Simulation summary

1. triclinic cupric tungstate in P-1, Ta_W, substituted fraction x = 1/4: PBEsol (remark: not the ground state) mean density of states in a window of roughly ±0.4 eV centred on EF 0.263 states/eV per atom, spin polarization around the Fermi energy 1.46 %, largest on-site spin moment 0.545 Bohr magnetons
2. Hg2SiGeO6 in R-3: HSE06 median optical transition energy 11.06 eV, energy relative to the composition-weighted average of HgGeO3 and HgSiO3 in their R-3c forms -0.669 meV per atom